Cl on C's site next to Mg on Si's site in 4H-SiC (space group P63mc) (4H polytype, charge 0, spin 1/2, on the hexagonal site of C and the quasi-cubic site of Si, about C1 symmetry, nucleus: C with 4 Si at 1.85 to 1.90 Å, 4.36 Å from the atom with the most spin) was studied in r2SCAN on HSE06 geometries (remark: in a test radical the isotropic part was over 25% off the all-electron value), where its isotropic ¹³C hyperfine coupling a equals 27.4 MHz and its axial ¹³C hyperfine coupling b (A∥ = a + 2b) equals 1.05 MHz.